| Crystal | Space group | System | Method | Remark | Cell parameter along the c axis [Å] |
|---|---|---|---|---|---|
| rhombohedral MgSeO | R3 | nitrogen dopant on an oxygen site (site 2 of 2), 1 in 8 | PBE | doubtful | 9.928 |